Calculated properties

Pt₂ScLaMg (space group F222) by AM05 -> density of states within about 0.4 eV of the Fermi energy 0.750 states/eV per atom
Nb₄Si₃GeSe₄ (space group I-42m) by optPBE-vdW -> density of states within about 0.4 eV of the Fermi energy 0.457 states/eV per atom
Ir₂Fe₃Cr₃N₂ (space group Fmmm) by rev-vdW-DF2 (remark: doubtful) -> density of states within about 0.4 eV of the Fermi energy 1.085 states/eV per atom, DOS spin polarization near E_F -29.49 %, maximum spin magnetic moment on a single atom 2.216 μB
V6Mo3MnCr2 (space group Cmmm), +2.4% uniaxial strain along [010] by HSE12s+SOC -> density of states within about 0.4 eV of the Fermi energy 0.593 states/eV per atom
Co₉TiTa₂ (space group P-3m1), (0001) plane strained biaxially by +3%, remaining dimensions unchanged by r2SCAN+SOC -> density of states within about 0.4 eV of the Fermi energy 0.999 states/eV per atom, ΔE vs. the undeformed cell 37.49 meV per atom, mean in-plane normal stress in the tension-positive convention 16.39 GPa
InCuY (space group P-62m) by DFT (PBEsol) -> density of states within about 0.4 eV of the Fermi energy 0.514 states/eV per atom
PtTaS₃Se (space group Pm) by rev-vdW-DF2 -> density of states within about 0.4 eV of the Fermi energy 0.396 states/eV per atom
AuAg (space group Pmma) by optB88-vdW -> density of states within about 0.4 eV of the Fermi energy 0.279 states/eV per atom, enthalpy of mixing ΔH_mix with respect to pure P63/mmc gold and P63/mmc silver -63.55 meV per atom
CaAgCuSi2 (space group F222) by HSE06 hybrid DFT -> density of states within about 0.4 eV of the Fermi energy 0.250 states/eV per atom, maximum zone-centre phonon frequency ω_max of the modelled cell 446.1 cm-1
Ru₂CaGeP (space group Fmm2) by r2SCAN meta-GGA -> density of states within about 0.4 eV of the Fermi energy 0.431 states/eV per atom, maximum zone-centre phonon frequency ω_max of the modelled cell 383.0 cm-1
WTiSe3Te (space group P3m1) by r2SCAN-L -> density of states within about 0.4 eV of the Fermi energy 0.403 states/eV per atom
Sc₂Y₂Se₃S (space group Pm) by SCAN -> density of states within about 0.4 eV of the Fermi energy 0.361 states/eV per atom